Calculated properties

| formula | case | theory | ionization potential [eV] |
|---|---|---|---|
| WS2 | sheet, two layers, turned 180°, S over W | rev-vdW-DF2 | 5.46 |
| molybdenum ditelluride (MoTe2) | isolated sheet, double layer, interlayer rotation 180°, Te–Te eclipsed across the interface | HSE06 | 5.21 |